DFT results

Compound; Space group; Case; Functional; Result
Cu; Fm-3m; pair of Ru atoms, each substituting for Cu,, 108-site supercell, 3.64 Å apart, on lattice sites 3.57 Å apart, sharing 4 host neighbours; r2SCAN; atomic magnetic moment of ruthenium 0.00 μB
Mo; Im-3m; ruthenium as a solute on the (110) face, unreconstructed, with the step along [1-11], on the vicinal (5 4 -1) surface with terraces 11.5 Å wide, one Ru per 8.1 Å of step, with Ru in place of a top-layer Mo atom at the step's foot; r2SCAN+rVV10 on rescaled PBEsol geometries; atomic magnetic moment of ruthenium 0.0 μB
IrO2; P4_2/mnm; ruthenium diffusion via vacancies, on Ir's site, paired with a vacancy of Ir; RPBE on r2SCAN geometries; local magnetic moment on Ru in the most stable configuration 0.52 μB